DFT results

Sn2TaHf5B (space group Amm2, No. 38) by r²SCAN => magnetic moment 0.00 Bohr magnetons per atom